Task: estimate the revM06 result for BaPbCdO2Br2 (Cm).
Answer: calculated energy band gap 5.47 eV

Q: What does r2SCAN give for monoclinic LaNiAl (C2/m)?
A: The E_f is -0.54 eV/atom.